DFT results

With r2SCAN+rVV10, we obtain for the reaction GaCl3(g) → GaCl2* + Cl* (dissociative adsorption) at the two atoms of one dimer (bare As and bare As) on clean AlAs(001) c(4×4)β (the block's centre dimer, cell area 1.28 nm²) a TS bond length of the new Ga-As bond of 2.98 Å, a TS bond length of the new Cl-As bond of 2.45 Å and a saddle-point distance R(Ga···Cl) of the bond broken in the reaction of 3.21 Å.
Calculations on the reaction GaCl3(g) → GaCl2* + Cl* (dissociative adsorption) at the two atoms of one dimer (bare As and bare As) on clean InAs(001)(2×4)-β2 (top dimer, 2.96 nm² surface cell) with r2SCAN+rVV10 yield a transition-state interatomic distance of the Ga–As bond made in the reaction of 2.37 Å, a transition-state interatomic distance of the Cl–As bond made in the reaction of 2.31 Å, a R(Ga-Cl) in the transition-state geometry, bond broken of 3.33 Å and a minimum possible magnitude of the imaginary frequency at the saddle point of 21 cm^-1.